Formula; Space group; Theory; Result
C20H8S2; P21/c; r²SCAN+rVV10; "electron density of states mass 11 m_e; effective density of conduction states at 300 K 8.8e+20 per cm³; distance to the next conduction band 0.00 eV; hole mass 2.6 m_e; hole density of states mass 7.6 m_e; effective density of valence states at 300 K 5.3e+20 per cm³"
C7H8FNO2S; P21/c; r²SCAN+rVV10; "electron density of states mass 2.6 m_e; effective density of conduction states at 300 K 1e+20 per cm³; distance to the next conduction band 0.04 eV; hole mass 8.7 m_e; hole density of states mass 5.5 m_e; effective density of valence states at 300 K 3.3e+20 per cm³"
C₂H₅N₃OS; #14; r²SCAN+rVV10; "electron density of states mass 5.3 m_e; effective density of conduction states at 300 K 3e+20 per cm³; distance to the next conduction band 0.01 eV; hole mass 9.6 m_e; hole density of states mass 13 m_e; effective density of valence states at 300 K 1.1e+21 per cm³"
Bi₂MgO₄; #135; r²SCAN; "electron density of states mass 2.5 m_e; effective density of conduction states at 300 K 9.9e+19 per cm³; distance to the next conduction band 0.00 eV; hole mass 2.1 m_e; hole density of states mass 4.6 m_e; effective density of valence states at 300 K 2.5e+20 per cm³"
Li₂HgGeF₈; #12; r²SCAN; "electron density of states mass 0.73 m_e; effective density of conduction states at 300 K 1.6e+19 per cm³; distance to the next conduction band 3.26 eV; hole mass 2.0 m_e; hole density of states mass 5.8 m_e; effective density of valence states at 300 K 3.5e+20 per cm³"
CuIn5Se8; C2; r²SCAN+rVV10; "electron density of states mass 0.11 m_e; effective density of conduction states at 300 K 9.7e+17 per cm³; distance to the next conduction band 0.91 eV; hole mass 0.88 m_e; hole density of states mass 1.8 m_e; effective density of valence states at 300 K 6e+19 per cm³"
CsLiTeBr₆; #149; r²SCAN+rVV10; "electron density of states mass 4.1 m_e; effective density of conduction states at 300 K 2.1e+20 per cm³; distance to the next conduction band 0.14 eV; hole mass 13 m_e; hole density of states mass 19 m_e; effective density of valence states at 300 K 2.1e+21 per cm³"
NpF₅; #87; r²SCAN+rVV10; "electron density of states mass 38 m_e; effective density of conduction states at 300 K 5.9e+21 per cm³; distance to the next conduction band of its spin 0.12 eV; hole density of states mass 46 m_e; effective density of valence states at 300 K 7.8e+21 per cm³; distance to the next valence band of its spin 0.36 eV"
RbAg₃S₂; #12; r²SCAN; "electron density of states mass 0.25 m_e; effective density of conduction states at 300 K 3.1e+18 per cm³; distance to the next conduction band 1.25 eV; hole mass 0.86 m_e; hole density of states mass 1.8 m_e; effective density of valence states at 300 K 5.9e+19 per cm³"
Sn₃GeO₈; #71; r²SCAN; "electron density of states mass 0.22 m_e; effective density of conduction states at 300 K 2.7e+18 per cm³; distance to the next conduction band 3.43 eV; hole mass 1.6 m_e; hole density of states mass 1.5 m_e; effective density of valence states at 300 K 4.6e+19 per cm³"
NiAs₂O₆; #162; r²SCAN+U; "electron density of states mass 0.34 m_e; effective density of conduction states at 300 K 5e+18 per cm³; distance to the next conduction band of its spin 0.89 eV; hole mass 3.4 m_e; hole density of states mass 9.2 m_e; effective density of valence states at 300 K 7e+20 per cm³"
Ba₆Mg₇F₂₆; #71; r²SCAN; "electron density of states mass 0.52 m_e; effective density of conduction states at 300 K 9.4e+18 per cm³; distance to the next conduction band 0.58 eV; hole mass 11 m_e; hole density of states mass 11 m_e; effective density of valence states at 300 K 9.7e+20 per cm³"
RaLa₂ZnS₅; #140; r²SCAN+rVV10; "electron density of states mass 0.59 m_e; effective density of conduction states at 300 K 1.1e+19 per cm³; distance to the next conduction band 0.87 eV; hole mass 0.84 m_e; hole density of states mass 1.6 m_e; effective density of valence states at 300 K 5.1e+19 per cm³"
C₈H₆F₈N₄O₈; #14; r²SCAN+rVV10; "electron density of states mass 12 m_e; effective density of conduction states at 300 K 1.1e+21 per cm³; distance to the next conduction band 0.00 eV; hole mass 8.1 m_e; hole density of states mass 17 m_e; effective density of valence states at 300 K 1.8e+21 per cm³"
K₃La₃CeS₈; #166; r²SCAN+rVV10; "electron density of states mass 30 m_e; effective density of conduction states at 300 K 4.1e+21 per cm³; distance to the next conduction band 0.15 eV; hole mass 3.8 m_e; hole density of states mass 13 m_e; effective density of valence states at 300 K 1.1e+21 per cm³"
RbLaTeCl2; Cmcm; r²SCAN+rVV10; "electron density of states mass 1.2 m_e; effective density of conduction states at 300 K 3.4e+19 per cm³; distance to the next conduction band 1.54 eV; hole mass 8.9 m_e; hole density of states mass 16 m_e; effective density of valence states at 300 K 1.6e+21 per cm³"
Ge₂O₃F₂; #2; r²SCAN; "electron density of states mass 0.36 m_e; effective density of conduction states at 300 K 5.3e+18 per cm³; distance to the next conduction band 3.27 eV; hole mass 5.7 m_e; hole density of states mass 11 m_e; effective density of valence states at 300 K 8.6e+20 per cm³"
Cs₃P₂Cl₉; #164; r²SCAN+rVV10; "electron density of states mass 2.0 m_e; effective density of conduction states at 300 K 7.1e+19 per cm³; distance to the next conduction band 0.10 eV; hole mass 0.95 m_e; hole density of states mass 1.0 m_e; effective density of valence states at 300 K 2.6e+19 per cm³"
Sr₂P₇Br; #11; r²SCAN; "electron density of states mass 1.2 m_e; effective density of conduction states at 300 K 3.1e+19 per cm³; distance to the next conduction band 0.00 eV; hole mass 0.68 m_e; hole density of states mass 2.1 m_e; effective density of valence states at 300 K 7.4e+19 per cm³"
Bi2MoSbO8; Cmmm; r²SCAN+U; "electron density of states mass 1.7 m_e; effective density of conduction states at 300 K 5.7e+19 per cm³; distance to the next conduction band of its spin 0.18 eV; hole mass 0.69 m_e; hole density of states mass 1.5 m_e; effective density of valence states at 300 K 4.6e+19 per cm³"
RbTl₂NpCl₆; #146; r²SCAN+rVV10; "electron density of states mass 19 m_e; effective density of conduction states at 300 K 2e+21 per cm³; distance to the next conduction band of its spin 0.11 eV; distance to the conduction bottom of the other spin 0.56 eV; hole density of states mass 19 m_e; effective density of valence states at 300 K 2e+21 per cm³"
Ba₂MgZrSe₅; #36; r²SCAN+rVV10; "electron density of states mass 1.1 m_e; effective density of conduction states at 300 K 2.7e+19 per cm³; distance to the next conduction band 0.15 eV; hole mass 1.3 m_e; hole density of states mass 1.3 m_e; effective density of valence states at 300 K 3.7e+19 per cm³"
C₁₂H₄₄Cl₁₂In₂N₆O₄; #2; r²SCAN+rVV10; "electron density of states mass 1.4 m_e; effective density of conduction states at 300 K 4.2e+19 per cm³; distance to the next conduction band 0.12 eV; hole mass 17 m_e; hole density of states mass 10 m_e; effective density of valence states at 300 K 8.2e+20 per cm³"
Cs2PtTe2; Immm; r²SCAN+rVV10; "electron density of states mass 2.2 m_e; effective density of conduction states at 300 K 8e+19 per cm³; distance to the next conduction band 1.45 eV; hole mass 1.1 m_e; hole density of states mass 1.2 m_e; effective density of valence states at 300 K 3.1e+19 per cm³"
PbCl2-type SnCl₂; -; r²SCAN+rVV10; "electron density of states mass 2.2 m_e; effective density of conduction states at 300 K 8.3e+19 per cm³; distance to the next conduction band 0.00 eV; hole mass 1.6 m_e; hole density of states mass 2.5 m_e; effective density of valence states at 300 K 1e+20 per cm³"
Pt₂Sc₂O₇; #227; r²SCAN; "electron density of states mass 1.8 m_e; effective density of conduction states at 300 K 6e+19 per cm³; distance to the next conduction band 0.00 eV; hole mass 1.9 m_e; hole density of states mass 5.8 m_e; effective density of valence states at 300 K 3.5e+20 per cm³"
Li2Mn3I8; R-3m; r²SCAN+U+rVV10; "electron density of states mass 4.8 m_e; effective density of conduction states at 300 K 2.6e+20 per cm³; distance to the next conduction band of its spin 0.01 eV; hole mass 1.9 m_e; hole density of states mass 4.4 m_e; effective density of valence states at 300 K 2.3e+20 per cm³"
La₂UN₄; #55; r²SCAN; "electron density of states mass 5.1 m_e; effective density of conduction states at 300 K 2.9e+20 per cm³; distance to the next conduction band 0.00 eV; hole mass 1.8 m_e; hole density of states mass 3.8 m_e; effective density of valence states at 300 K 1.9e+20 per cm³"
Cr₄Zr₃NbF₂₄; #6; r²SCAN+U; "electron density of states mass 12 m_e; effective density of conduction states at 300 K 1.1e+21 per cm³; distance to the next conduction band of its spin 0.12 eV; hole density of states mass 13 m_e; effective density of valence states at 300 K 1.2e+21 per cm³; distance to the next valence band of its spin 0.16 eV"
Cs₃Sr₂SnBr₉; #164; r²SCAN+rVV10; "electron density of states mass 0.74 m_e; effective density of conduction states at 300 K 1.6e+19 per cm³; distance to the next conduction band 0.25 eV; hole mass 5.3 m_e; hole density of states mass 7.6 m_e; effective density of valence states at 300 K 5.3e+20 per cm³"
KNa2GdI6; C2; r²SCAN+rVV10; "electron density of states mass 27 m_e; effective density of conduction states at 300 K 3.6e+21 per cm³; distance to the next conduction band of its spin 0.03 eV; distance to the conduction bottom of the other spin 0.84 eV; hole mass 2.0 m_e; hole density of states mass 2.0 m_e"
CuCo₂Cl₆; #15; r²SCAN+U+rVV10; "electron density of states mass 17 m_e; effective density of conduction states at 300 K 1.8e+21 per cm³; distance to the next conduction band of its spin 2.29 eV; hole mass 6.1 m_e; hole density of states mass 10 m_e; effective density of valence states at 300 K 7.9e+20 per cm³"